GGA-PBEsol run on tetragonal ordered PbSnTe1.5S0.5 (P4/mmm) (remark: doubtful: the cell and its end members may not have kept one structure) finished: mixing energy relative to PbSnS2 and PbSnTe2 in the P4/mmm structure = 65.83 meV atom⁻¹